First-principles data

r²SCAN predicts that monoclinic Ca2NiGe2 [C2/m] has a partial DOS of Ca 3d states at EF per eV and Ca atom of 0.27, a partial DOS of Ni 3d states at EF per eV and Ni atom of 0.62, a partial DOS of Ge 4s states at EF per eV and Ge atom of 0.021 and a partial DOS of Ge 4p states at EF per eV and Ge atom of 0.42.